Calculated properties

r2SCAN meta-GGA gives an O atom (bonded to 1 In, 2 Ga and 1 Zn; 3.46 Å from the defect) at interstitial H (charge -1; as H on metal; nearest metals Ga at 1.6 Å, Zn at 1.7 Å, In at 3.3 Å, Ga at 3.4 Å and In at 3.4 Å) in low-density a-InGaZnO4 model with ρ = 5.24 g·cm⁻³ (remark: such values missed their lab check; a learned potential made the glass; usually not the lowest form at this charge) a ¹⁷O quadrupole coupling C_Q (eQV_zz/h) of -2.79 MHz and a η (EFG) of 0.52.

scalar-relativistic Hartree-Fock gives the isolated neutral Pd–Te diatomic system (zero of energy at infinitely separated atoms, lowest electronic state obtained) (remark: not checked against measurements) a pair interaction energy at an interatomic distance of 0.8 Å of 673.0 eV, a pair interaction energy at an interatomic distance of 0.9 Å of 424.5 eV, a pair interaction energy at an interatomic distance of 1 Å of 274.7 eV, a pair interaction energy at an interatomic distance of 1.1 Å of 178.7 eV, a pair interaction energy at an interatomic distance of 1.2 Å of 114.6 eV and a pair interaction energy at an interatomic distance of 1.3 Å of 73.38 eV.

RPBE-D3//r2SCAN+rVV10 predicts that SiF4 adsorbed on the α-quartz SiO2 (0001) surface (9.7 geminal silanols nm⁻²) (adsorbed without dissociation, 0.70/nm²) (remark: the same calculation in r2SCAN+rVV10 missed its lab check) has an energy of adsorption, negative when adsorption is favorable of -0.21 eV.

GGA-PBEsol predicts that P_{i} in tetragonal GeO2 (in the lowest-lying minimum on its diffusion path) (remark: not checked against measurements) has a P_min (q = +3, EF at VBM), lowest principal value of the elastic dipole tensor Pij (P > 0 for expansion) of 27.8 eV, an intermediate principal double-force moment of the defect (elastic dipole, positive = expansive), charge +3, Fermi level at the top of the valence band of 29.1 eV and a maximum eigenvalue of the elastic dipole tensor Pij for q = +3 and EF = E_VBM (positive = expansive) of 32.3 eV.

RPBE predicts that CdTe in No. 216 (stretched along [100], otherwise unconstrained) (remark: not checked against measurements; in r2SCAN an instability sets in before the peak) has an engineering strain corresponding to the ideal tensile strength of 42.5 %.

transition-state theory on rev-vdW-DF2//r2SCAN+rVV10 gives the etch step *RuO + *Cl → RuOCl(g) (the Ru is an adatom, and takes Cl from the terrace) on Ru(0001) with 1.0 Cl per nm² on its terrace (1.01 nm² cell) (remark: not checked against measurements; a higher saddle may lie on the way; the products lie above the transition state) a lg(k/s⁻¹) for passage over the barrier at 25 °C of 5.9, a lg(k/s⁻¹) for passage over the barrier at 250 °C of 9.0 and a lg(k/s⁻¹) for passage over the barrier at 600 °C of 10.6.

r2SCAN meta-GGA predicts that interstitial C at the asymmetric 52.2° grain boundary (3 -4 0)/(2 -11 10) (Σ75) in bcc Mo (site ranked 26 of 140 from the most stable by a learned potential, 0.67 solute atoms per nm²) (remark: not checked against measurements) has an E_seg relative to the most stable site in bulk Mo (negative if bound) of -1.56 eV.

RPBE//rev-vdW-DF2 predicts that the surface reaction CO2_ads → CO_ads + O_ads on IrAl(110), Al/Ir termination (remark: not checked against measurements) has a ΔEr (each adsorbed species calculated separately) of -1.40 eV.

HSE06//r2SCAN+rVV10 predicts that the removal of one surface atom as SiF4(g) on 4H-SiC(0001), with one H on each top Si atom, after replacing 9.2 H per nm² by F (0.98 nm² surface cell) (remark: not checked against measurements; a rebuilt layer, which a real surface needn't reach; an upper bound; on the hexagonally stacked one of this polytype's two terraces) has an energy required for removal at the least strongly held site found, any ligands being taken from the surface of 8.60 eV.

r2SCAN meta-GGA predicts that a Zn atom (bonded to 4 O; 2.44 Å from the defect) at interstitial H (charge +1; as a hydroxyl; nearest metals Zn at 2.3 Å, Zn at 2.4 Å, Zn at 2.5 Å, Zn at 2.8 Å and Zn at 3.2 Å) in amorphous GaZnO_x (Ga/Zn = 1/1) (remark: not checked against measurements; a learned potential made the glass; without the cell's charged background, about 0.2 eV higher per unit of positive charge; with the core hole its sign may differ) has an initial-state chemical shift of the Zn 1s binding energy from its mean in the defect-free film of 0.47 eV and an initial-state Zn 1s core-level binding energy shift relative to the same atom in the defect-free structure of 0.60 eV.

r2SCAN+rVV10 gives an O dangling bond (backed by one Al) near the interface of amorphous Al2O3 on monolayer WSe2 (1.2 Å into the amorphous Al2O3 from interface 2, Fermi level at the VBM of monolayer WSe2, against H2 molecules) (remark: one site in one model; not checked against measurements) a formation energy in charge state 0, referenced to the H-passivated site of 2.87 eV.

B3LYP-D4/C-PCM with 12 explicit outer waters predicts that [Ni(C2H2N3)(H2O)5]⁺(aq) (octahedral, triplet, ligand bound by 1 ring N; ligand, in any protonation state: 1,2,3-triazole) has a dav(Ni–N_ring) of 2.045 Å, a d_avg(Ni–OH₂) of 2.118 Å, a number of solute–H···OH₂ hydrogen bonds to the outer waters of 8 and a number of H-bonds accepted by the solute from the outer waters of 6.

TASK on r2SCAN geometries gives InGaZnO4 (R3m) with Ge on 25% of the Ga sites (3.1×10²¹ cm⁻³) (crystal with Ga and Zn in separate layers, periodic array of neutral dopants, at the undoped r2SCAN lattice, no spin-orbit coupling) (remark: the same calculation in HSE06 missed its lab check) an electron Drude effective mass of 0.644 m0 and a plasma energy Ep without background dielectric screening of 2.56 eV.

RPBE//r2SCAN+rVV10 predicts that the removal of one surface atom as PtBr4(g) on Pt(111) slab, initially bare, with Br surface coverage of 11.2 atoms per square nanometre (0.80 nm² surface cell) (remark: not checked against measurements; a rebuilt layer, which a real surface needn't reach; an upper bound; r2SCAN+rVV10's magnetism here may be an artefact) has an energy required for removal at the least strongly held site found, any ligands being taken from the surface of 0.84 eV.

ωB97X-D3(BJ) gives gaseous CrO2H(OiPr)⁻ (doublet, anion of: hydrido(isopropoxo)dioxochromium) a zero-point energy EZP of 3.039 eV.

RPA@PBEsol//r2SCAN+rVV10 gives AlMe3 adsorbed on TiN(111), with a full layer of O in the places of the next N, and H on one O in three (adsorbed without dissociation, 1.08/nm²) (remark: not checked against measurements; an idealized termination; counts from the monomer, though the vapour can be largely dimers) an energy of adsorption, negative when adsorption is favorable of -1.43 eV.